DFT results

Calculations on TlAcS2 in R-3m with r2SCAN with spin–orbit coupling yield an electronic band gap at the r2SCAN+SOC level of 2.43 eV.

With r2SCAN with spin–orbit coupling, we obtain for Cd(HF)(AsF6)2 in P21/c, no. 14 an electronic band gap at the r2SCAN+SOC level of 5.43 eV.

With r2SCAN with spin–orbit coupling, we obtain for Ca5(BO3)3F in Cm, no. 8 an electronic band gap at the r2SCAN+SOC level of 4.91 eV.

With r2SCAN with spin–orbit coupling, we obtain for Cs2KGa3F12 in R-3m an electronic band gap at the r2SCAN+SOC level of 6.64 eV.

With r2SCAN with spin–orbit coupling, we obtain for CsCF5 in Amm2, no. 38 an electronic band gap at the r2SCAN+SOC level of 5.08 eV.

With r2SCAN with spin–orbit coupling, we obtain for LiTaOsSi in F-43m, no. 216 an electronic band gap at the r2SCAN+SOC level of 0.58 eV.

With r2SCAN with spin–orbit coupling, we obtain for Rb2SeBr2Cl4 in I4/mmm, no. 139 an electronic band gap at the r2SCAN+SOC level of 2.09 eV.

Calculations on CsBiZn2Cl8 in R-3, no. 148 with r2SCAN with spin–orbit coupling yield an electronic band gap at the r2SCAN+SOC level of 2.74 eV.